Ga5AlAs3Sb3 in Pm, neutral Al antisite on the As site (AlAs) (site 2 of 3), pure-element reservoirs, 24-atom supercell by DFT-r2SCAN (remark: doubtful) => formation energy 2.02 eV
TeS in P212121, neutral S antisite on the Te site (STe) (site 2 of 2), S-rich limit, 32-atom supercell by PET-OMat-S+D3(BJ) (machine-learned potential) => formation energy -0.09 eV
Zr3TiSeTe7 in P3m1, neutral Zr vacancy (VZr) (site 3 of 3), pure-element reservoirs, 36-atom supercell by rVV10 => formation energy 4.49 eV
CaAuAs in P63mc, neutral Ca vacancy (VCa), pure-element reservoirs, 24-atom supercell by DFT-HSE06 (remark: doubtful: it includes the strain energy of another functional's geometry) => formation energy 3.23 eV
Hf5Si4 in P-31m, neutral Si vacancy (8-fold site), 54-atom cell, Si-rich by DFT-HSE06 (remark: doubtful: it includes the strain energy of another functional's geometry) => formation energy 0.77 eV
RhAl5 in I4/mcm, neutral Al vacancy (9-fold site), 48-atom cell, Al-rich by DFT-PBEsol => formation energy 1.54 eV
ordered InSe0.75S0.25 in Pm, neutral S vacancy (VS), pure-element reservoirs, 32-atom supercell by rVV10 => formation energy 2.42 eV
MgRuCoGe in F-43m, neutral Ge antisite on the Ru site (GeRu), pure-element reservoirs, 32-atom supercell by DFT-HSE06 (remark: doubtful: it includes the strain energy of another functional's geometry) => formation energy 1.99 eV